Simulation summary

SiO2(101) (α-cristobalite, 4.9 single silanols/nm²), band of the bend of OH bonded to Si (mixed with the Si-O stretch of OH bonded to Si; motion of the slab's own bonds; the 3rd highest in wavenumber of 3 such; 2 modes per cell) at the reacting site before the step Zr-O-H* + HfCl4 → Zr-O-HfCl3* + HCl (earlier: ZrCl4 binds at O-H and loses Cl as HCl, then H2O replaces the grafted group's Cl with OH, releasing HCl (three times)), 1.6 nm² surface cell by r²SCAN+rVV10 (remark: such values missed their lab check in r2SCAN+rVV10) → ν̃_harm of the band's lowest-wavenumber component 874 cm⁻¹, harmonic frequency ω of the band's highest-frequency mode 902 cm⁻¹, harmonic wavenumber for polarization perpendicular to the surface 901 cm⁻¹, harmonic wavenumber ν̃ probed by an in-plane electric field 878 cm⁻¹